K3SbS3 [R3m] / AM05 / one-third of the trace of the high-frequency dielectric tensor: 3.938 / orientationally averaged refractive index in the long-wavelength limit: 1.984 / refractive index difference ne − no: -0.197
SrHSI [P63mc] / HSE06 hybrid DFT / mass density: 3.336 g/cm3 / nearest-neighbor distance averaged over all atoms: 2.238 Å / length of lattice vector a: 4.882 Å / c-axis length: 11.94 Å / average distance from the I site to its 6 nearest neighbors: 3.378 Å
MoRb2OBr5 [I4mm, #107] / HSE06 hybrid DFT / maximum local spin moment: 0.483 μ_B
Ta2Si3C4Ge [I-4m2, #119] / optB88-vdW / density of states N(E) averaged over approximately EF ± 0.2 eV: 0.553 states/eV per atom
TlHg2AgTe4 [I-42m, #121] / PET-OMat-S+D3(BJ) (machine-learned potential) / K0: 38 GPa
NaCs3S [Pm-3m, #221], keeping the Cs3NaSe lattice / SOGGA / calculated lowest direct bandgap: 0.573 eV
SnSc6SiO2 [Fm-3m, #225] / rMS-RPBEl / E_form: -1.39 eV per atom
FeRbSe2 [C2/c, #15], (010) in-plane biaxial strain of +0.8% / GGA-PBEsol / calculated bandgap: 0.33 eV